bare Si(100), with buckled dimers (p(2×2)) versus methylated amorphous SiO2 (a model of SiOCH), with 2.8 Si-CH3 and 1.4 OH per nm², initial uptake of Si2H6 with no inhibitor, gas-phase precursor at a pressure of 10 Pa
functional: transition-state theory on HSE06-D3(BJ)//r²SCAN+rVV10 (no better than guessing on published processes)
remark: r2SCAN+rVV10 missed its lab check on sticking probabilities; first steps on ideal surfaces, not a film's selectivity; one patch of a glass that a learned potential made; the slab may have a lower form; this approach missed its lab check on selectivity
log10 R_uptake(bare Si) − log10 R_uptake(SiOCH) at 400 °C: 11.5